Sn4CGe3 [P3m1] | DFT (PBEsol) (remark: doubtful) | N(E) within ~0.2 eV of E_F: 0.266 states/eV per atom
NbAu6Ag [C2/m], -2.4% uniaxial strain along [001] | WC | N(E) within ~0.2 eV of E_F: 0.461 states/eV per atom
PtZn7 [Fm-3m] | WC | N(E) within ~0.2 eV of E_F: 0.235 states/eV per atom
Sc2Te [P63mc] | MS-B86bl | N(E) within ~0.2 eV of E_F: 1.371 states/eV per atom